DFT results

[DFT-PBEsol] B1 indium arsenide, sulfur on the arsenic site, 1 of 16 replaced (remark: doubtful): density of states within about 0.4 eV of the Fermi level = 0.508 states/eV per atom